Simulation summary

We ran LDA on La4SOSe4 (space group Amm2) (remark: doubtful: the cell and its end members may not have kept one structure) and found that its ΔH_mix relative to La2SSe2 (Cmcm) and La2OSe2 (Cmcm) is -24.26 meV/atom.